Computed values

r2SCAN meta-GGA run on Sc2C (P-3m1) finished: density of states N(E) averaged over approximately EF ± 0.2 eV = 0.770 states/eV per atom, average electron speed at the Fermi level = 2.187 10⁵ m/s
r2SCAN meta-GGA run on Li₂ZnGeS₄ (I4̄2m) (remark: doubtful) finished: conduction-band effective mass = 0.42 m₀
WC run on CsMnFeCl₆ (P3̄1c) (remark: not the ground state; doubtful: the smearing may have much effect on the result) finished: net magnetic moment μ = 1.06 Bohr magnetons per atom
PET-OMAD-S (machine-learned potential) run on MgCd2Hg2Se5 (C2/m) finished: lowest zone-center optical phonon frequency (negative if imaginary) = -60.09 1/cm
PET-OMat-S (machine-learned potential) run on Ta₃Au₃Zn₃Al₂Ga (P1̄) finished: formation energy per atom = -0.17 eV/atom
vdW-DF-cx run on Ti6MoAl5 (Cmmm) finished: density of states N(E) averaged over approximately EF ± 0.4 eV = 0.925 states/eV per atom
PET-OMat-S (machine-learned potential) run on HfTi₄N₅ (Immm), uniaxial [010] strain of +0.5% finished: E(ε) − E(0) = 0.335 meV atom⁻¹, σ (uniaxial, tension positive) = 2.164 GPa
r2SCAN meta-GGA run on PdAgCuS₄ (Imma), 3 GPa finished: atomic volume = 18.0 Å3/atom
mBEEF run on L12 TiPd₃ finished: density of states N(E) averaged over approximately EF ± 0.2 eV = 0.409 states/eV per atom, average electron speed at the Fermi level = 2.475 10⁵ m/s
r2SCAN meta-GGA run on CoSnF₆ (I4/m), ferromagnetic (001) planes stacked antiferromagnetically finished: maximum local spin moment = 2.683 Bohr magnetons
r2SCAN meta-GGA run on Ba₂CaMgCd₂P₂As₂ (Cm) finished: computed bandgap = 1.12 eV
r2SCAN meta-GGA run on BaCaIr2O8 (C2) finished: density of states N(E) averaged over approximately EF ± 0.4 eV = 0.432 states/eV per atom, spin polarization P close to the Fermi level = 67.54 %, maximum local spin moment = 0.551 Bohr magnetons
vdW-DF-cx run on C₆H₆S₆ (P2₁/c), 3 GPa finished: computed minimum direct band gap = 2.221 eV
GGA-PBEsol run on NbTa₂Pt₂Al₄ (C222), 4 GPa finished: density of states N(E) averaged over approximately EF ± 0.2 eV = 0.828 states/eV per atom
mBJ run on C₅FeTe₅ (C2/c) finished: computed bandgap = 0.76 eV
vdW-DF-cx run on antiperovskite Sc3InN (Pm-3m), +2.4% biaxial strain in the (111) plane, other dimensions held finished: density of states N(E) averaged over approximately EF ± 0.2 eV = 0.514 states/eV per atom